First-principles data

compound; symmetry; case; functional; remark; result
purple plague (AuAl2); Fm-3m; r2SCAN structure; HSE06 + Boltzmann transport with a constant relaxation time; the same calculation in r2SCAN missed its lab check on Hall coefficients for a constant mean free path; low-field ordinary Hall constant at 295 K (positive if hole-like) 1.54 ×10⁻¹⁰ m³/C
4H-carborundum; -; complex of Ti at the Si position and a Si vacancy (TiSi–VSi), 4H polytype, charge -2, spin 1, on the hexagonal site of Si and the quasi-cubic site of Si, about Cs symmetry, nucleus: Si with 4 C at 1.83 to 1.91 Å, 1.83 Å from the atom with the most spin, mean of 2 alike, the highest in isotropic coupling's size of 3 such; HSE06; -; "Voronoi atomic spin population ρ 0.002 electrons; net s-electron spin within the atom's projector augmented-wave sphere -0.003 electrons; PAW-sphere p spin population of the atom -0.006 electrons; d-orbital spin population in the atom's PAW sphere 0.007 electrons"
OH-terminated SiO2(101) (α-cristobalite, single silanols, 4.9 OH nm⁻²); -; etch step (*O)3Si(NH2) + HF(g) → (*O)2SiF(NH2) + *OH (HF breaking the Si-O back bond), 1.63 nm² supercell; RPBE//r2SCAN+rVV10; not checked against measurements; "adsorption energy of the pre-reaction complex (negative if exothermic) -0.58 eV; product energy relative to the separated reactants 0.87 eV; reaction energy from separated reactants to product at the most favorable site found -0.10 eV"
pristine Ru(0001); -; "methoxo(methyl)bis(methylcyclopentadienyl)hafnium adsorbed on a full inhibitor layer of acetic acid (bound by AcOH → C2H3O2* + ½ H2; 7.6 per nm²), less one molecule per cell,, 1.57 nm² surface unit cell"; optB88-vdW//r2SCAN+rVV10; not checked against measurements; molecular ΔE_ads (negative for binding) -0.82 eV
Sn–Hf pair (neutral atoms, isolated); -; b = 0 trajectory on the lowest electronic state found, as a function of relative translational energy; scalar-relativistic PBE0; not checked against measurements; "r_min at 300 eV 0.978 Å; r_min at 1000 eV 0.734 Å; r_min at 3000 eV 0.541 Å"
pristine W(110); -; "reaction Hf(NMe2)4 → C8H23HfN4* + H* (by C-H scission; Hf(NMe2)4 = tetrakis(dimethylamido)hafnium) at a full inhibitor layer of bis(dimethylamino)dimethylsilane (bound by SiMe2(NMe2)2 → SiC4H12N* + C2H6N*; 1.3 per nm²), 1.48 nm² surface unit cell, gas-phase pressure of 10 Pa"; transition-state theory on optB88-vdW//r2SCAN+rVV10; "not checked against measurements; an unconfirmed saddle; assumes that the H is carried off; the inhibitors move aside, over an unknown barrier; with estimated vibrations"; "log10 of the net turnover frequency in s⁻¹ at 150 °C, neglecting competing reactions -15.4; log10 of the net turnover frequency in s⁻¹ at 250 °C, neglecting competing reactions -13.7; log10 of the net turnover frequency in s⁻¹ at 350 °C, neglecting competing reactions -12.6"
gas-phase dissociative ionization e⁻ + Ga(tBu) → Ga⁺ + tBu + 2 e⁻; -; -; CCSD(T)//ωB97X-D3(BJ); not checked against measurements; thermochemical threshold at 0 K 8.20 eV
bare Rh(111) surface; -; "Al atom (in C4H10AlO; bonded to O and C, and to 2 Rh of the surface) of reacted AlMe2(OiPr) (split into C4H10AlO (on Rh) and CH3 (on Rh)), areal coverage of 1.01 per square nanometer"; r2SCAN on r2SCAN+rVV10 geometries; other products may be lower; "Bader atomic charge q(Al) in the electronic ground state 2.16 e; final-state partial charge on Al from Bader analysis, including the charge of the core hole 1.62 e; Bader electrons gained by the adsorbate upon core-hole creation (overestimates the charge transfer) 1.38"
BPSG with an atomic ratio B:P:Si = 3:2:14 (modeled as Si28B6P4O75); -; one H2 molecule; r2SCAN+rVV10; "not checked against measurements; the glass is a bond-switching model"; "solution energy E_sol at the lowest-energy site (gas-phase reference, negative = bound, median over 5 simulation cells) -0.13 eV; incorporation energy with zero-point correction at the most stable site (from the free gas, negative if exothermic, median over 5 cells) -0.07 eV"
Ru on Mo(110)-supported pseudomorphic bilayer W (one adatom); -; -; transition-state theory on r2SCAN+rVV10; "not checked against measurements; the added element's arrangement is assumed"; "jump rate per path along the easiest diffusion direction at 25 °C 0.0036 s⁻¹; jump rate per path along the easiest diffusion direction at 100 °C 3.2 s⁻¹; jump rate per path along the easiest diffusion direction at 250 °C 7500 s⁻¹; jump rate per path along the easiest diffusion direction at 400 °C 550000 s⁻¹"
InGaZnO4 (amorphous); -; "O atom (bonded to 1 In and 2 Ga; 2.90 Å from the defect) at an O vacancy holding two H (charge +2; as one H on metal and a hydroxyl; the missing O was bonded to 2 In and 1 Ga; nearest metals Ga at 1.8 Å, In at 2.1 Å, In at 3.0 Å, Ga at 3.7 Å and Ga at 3.7 Å)"; LAK on r2SCAN geometries; "such values missed their lab check; a learned potential made the glass"; ¹⁷O quadrupolar coupling constant C_Q 4.18 MHz
amorphous indium gallium zinc oxide with an atomic ratio of In:Ga:Zn = 1:2:1; -; "O atom (of a hydroxyl; neighbours In at 2.12 Å (which has 6 O), In at 2.31 Å (6 O); H at 0.967 Å; 0.97 Å from the defect) at interstitial H (charge +1; as a hydroxyl; nearest metals In at 2.7 Å, Ga at 2.9 Å, In at 2.9 Å, Ga at 3.2 Å and Ga at 3.3 Å), 1 eV smearing, energy calibration from the experimental ZnO peak position"; r2SCAN with a full core hole; "such values missed their lab check; a learned potential made the glass; includes a lasting rearrangement of the glass"; "E_onset (O K-edge, σ = 0.25 Mb) 533.11 eV; centre of gravity of the oxygen K-edge X-ray absorption spectrum over 528–548 eV 539.05 eV; O K-edge XANES peak energy (peak 1 of 2) 534.7 eV; E_peak (O K-edge XAS, 2nd of 2 peaks) 541.2 eV"
first intermediate in the aqueous cleavage of the Si-O bond of Si(OSiH3)(OH)2-OSiH3 (a cluster model of SiO2) by HF2⁻ with NH4⁺; -; "3 further explicit waters, etchant at 1 mol/L, its parts already together, associative path; at this point: adduct"; B3LYP-D4/C-PCM; -; "Si–O(leaving group) distance 1.662 Å; length of the new Si-F bond 1.800 Å; angle between the newly formed bond and the leaving-group bond 89 degrees"
amorphous indium gallium zinc oxide with an atomic ratio of In:Ga:Zn = 2:1:2; -; "Ga atom (bonded to 4 O; 2.52 Å from the defect) at interstitial H (charge +1; as a hydroxyl; nearest metals Zn at 2.4 Å, In at 2.5 Å, Ga at 2.5 Å, Ga at 2.5 Å and Zn at 2.6 Å)"; r2SCAN; "not checked against measurements; a learned potential made the glass; without the cell's charged background, about 0.2 eV higher per unit of positive charge; with the core hole its sign may differ"; "initial-state chemical shift of the Ga 1s binding energy from its mean in the defect-free film 0.22 eV; ΔE_B(Ga 1s, initial state) with respect to the same site in the defect-free cell 0.24 eV"
gaseous Ti(NH2)2(NMe2); -; name: diamido(dimethylamido)titanium; binary-encounter-Bethe (BEB) theory on Hartree-Fock orbitals with an ωB97M-V threshold; "not checked against measurements; Hartree-Fock's electronic state may differ from DFT's"; "total ionisation cross section σ_ion for 50 eV electrons 15.8 Å²; total ionisation cross section σ_ion for 70 eV electrons 16.8 Å²; total ionisation cross section σ_ion for 100 eV electrons 16.5 Å²; total ionisation cross section σ_ion for 200 eV electrons 13.3 Å²; total ionisation cross section σ_ion for 500 eV electrons 7.91 Å²; total ionisation cross section σ_ion for 1000 eV electrons 4.82 Å²"
unimolecular decomposition of the isolated, weakly bound CHFClI⁻ complex to CHFI⁻ and atomic Cl; -; -; ωB97M-V//ωB97X-D3(BJ); not checked against measurements; E_diss at 0 K 3.20 eV
gallium(III) phosphide (GaP); -; W at the Ga position (WGa), ground-state structure at each charge state q; r2SCAN; not checked against measurements; diagonal component of the isotropic elastic dipole tensor, P_11 = P_22 = P_33 (charge state -1, E_F at VBM, positive for lattice expansion) 0.7 eV
Si dangling bond (two O neighbors and one Si neighbor) near the interface between SiO2 and Si0.75Ge0.25(110) pseudomorphically strained to Si; -; 1.4 Å into the amorphous SiO2 from interface 1, total charge 0, reaction: Si-H + HF → Si-F + H2; r2SCAN; "one path at one site in one model; the products have a lower arrangement; only H's modes are counted; not checked against measurements"; "zero-point energy of the transition state minus that of the reactant state, with hydrogen -0.137 eV; zero-point vibrational energy (ZPVE) correction to the forward barrier height, deuterium case -0.097 eV; ΔZPE‡_rev (H) -0.027 eV; zero-point shift of the backward barrier, ²H -0.019 eV; ZPE correction to ΔE_rxn with ordinary hydrogen (protium) -0.110 eV; ΔE_ZPE (reaction, D) -0.078 eV"
ligand-dissociation step Ir(cyclo[C(CH2)CHCHCHCH])* ⟶ Ir* + cyclo[C(CH2)CHCHCHCH]* at the Ir(211) surface; -; -; harmonic transition-state theory on optB88-vdW//rev-vdW-DF2; the same calculation in rev-vdW-DF2 missed its lab check on barriers; "lg(k_fwd/s⁻¹) at 200 °C 2.2; lg(k_fwd/s⁻¹) at 300 °C 4.1; lg(k_fwd/s⁻¹) at 400 °C 5.5; log10 of the backward rate constant in site⁻¹ s⁻¹ at 300 °C and unit coverages 7.4"
gas-phase reaction ZrI → Zr + I; -; -; PBE0-D3(BJ); "not checked against measurements; spin-orbit coupling is treated only roughly; a ground state's spin is unsure"; "enthalpy of bond dissociation at 298 K 348.8 kJ mol⁻¹; reaction entropy at 298 K and 1 bar 89 J/(mol K)"
IrZr2; #140; r2SCAN-relaxed structure; HSE06; the lattice has imaginary phonons at 295 K in one or more functionals; "Sharvin conductance per unit area through the (001) plane 0.466 ×10¹⁵ S/m²; Sharvin conductance per unit area through the (100) plane 0.501 ×10¹⁵ S/m²; Sharvin conductance per unit area through the (110) plane 0.492 ×10¹⁵ S/m²; Sharvin conductance per unit area through the (101) plane 0.499 ×10¹⁵ S/m²; Sharvin conductance per unit area through the (111) plane 0.502 ×10¹⁵ S/m²"
calcium-doped HfO2 in the polar Pca2_1 phase, Ca on 3.12% of cation sites with compensating V_O on 1.56% of O sites; -; (001) film, equibiaxial strain +3%, one SQS realization, cell contents Hf31CaO63; r2SCAN+rVV10; -; "effective coordination number of calcium 5.9; average bond length l_av of Ca 2.330 Å; effective coordination number of hafnium 6.4; average bond length l_av of Hf 2.139 Å; effective coordination number of oxygen 3.3; average bond length l_av of O 2.143 Å"
dissociative electron capture by CrO(OH) in the gas phase giving CrO + OH⁻; -; -; r2SCAN-D4//ωB97X-D3(BJ); not checked against measurements; thermochemical threshold at 0 K 2.95 eV
clean wurtzite ZnO(10-10); -; "C atom (in C9H24HfN3; bonded to 2 H, N and C; one of 3 alike) of the adsorbed product of the step Hf(NEtMe)4 → Hf(NEtMe)3* + NEtMe*, areal coverage of 0.75 per square nanometer"; r2SCAN+rVV10; the product may have lower forms; "C-H bond distance 1.10 Å; C-N bond distance 1.48 Å; bond distance R(C–C) 1.52 Å; vertical distance above the highest heavy atom of the adsorbate-free surface 2.8 Å"
H interstitial at SiO2/4H-SiC interfaces on the two polar faces; -; 0.6 Å into the amorphous SiO2 from interface 1, the Si face, (0001), of 4H-SiC against SiO2, bonded to 1 Si at charge +1, bonded to 1 Si at charge -1; HISS; "one site in one model; the same calculation in HSE06 missed its lab check"; "(+1/0) charge transition level above the VBM of 4H-SiC 1.64 eV; (0/-1) charge transition level above the VBM of 4H-SiC 2.77 eV"
aluminium phosphide (AlP); #216; Fe_Al at the ISF on the (111) plane, net charge 0 e; r2SCAN; -; "μ(Fe) at the nearest site to the fault plane 3.69 μ_B; μ(Fe) far from the fault 3.68 μ_B"
Mg–Br pair (neutral atoms, isolated); -; b = 0 trajectory on the lowest electronic state found, as a function of relative translational energy; scalar-relativistic r2SCAN; "not checked against measurements; the basis may hold a barely bound electron too tightly"; r_min at 300 eV 0.697 Å
amorphous phase of Al2SiO5; -; reaction Si-O + H2O → Si-OH + H-O of one molecule with one Si-O bond, bond with min. E_TS among those tested; r2SCAN+rVV10; "barely checked against measurements; a learned potential made the glass; probably about 0.2 eV too low, to judge by coupled cluster on molecules; the search is unsure in glasses with a metal; the attacked bond doesn't fully break; includes the molecule's move from another atom, where it may react more easily"; barrier to reaction from the molecule's energetically most favourable state beside the bond 0.33 eV
gaseous CoOI; -; name: iodooxocobalt; CCSD(T)//ωB97X-D3(BJ); "not checked against measurements; includes a large, rough spin-orbit shift"; ionization energy without geometry relaxation 9.70 eV
rutile-structured TiO2 with Ti-site Hf substitution (1 in 8 f.u.); -; (101) film coherently strained to RuO2, space group P-1; HSE06 on r2SCAN+rVV10 geometries; "not checked against measurements; for one orientation of the dopants"; calculated energy band gap 3.54 eV
Si2N2O; Cmc21; C on N's site next to interstitial H, charge 0, C1 symmetry, local vibrational mode: the only one, mainly a stretch of C-H; r2SCAN; -; "wave number within the harmonic approximation 2976 cm⁻¹; harmonic frequency with the defect's H replaced by D 2180 cm⁻¹; vibrational frequency in the harmonic approximation with the defect's C labelled as ¹³C rather than ¹²C 2968 cm⁻¹"
epitaxial Pd lattice-matched in-plane to TiN(111), with a full layer of O at the positions of the next N atoms; -; -; RPBE; "the same calculation in r2SCAN+rVV10 missed its lab check on wetting; an idealized termination"; average energy per atom to desorb the whole first monolayer as free atoms 1.83 eV